Computed values

According to r²SCAN, SnInAl$_2$Cu$_2$Sc$_2$ (Cmmm, #65) (ε$_{biax}$ = +0.75% in the (100) plane) has an electronic density of states near the Fermi level (within about 0.2 eV) of 0.425 states/eV per atom, a strain energy per atom of 0.994 meV atom⁻¹ and a ⟨σ$_∥$⟩ (tension positive) of 1.205 GPa.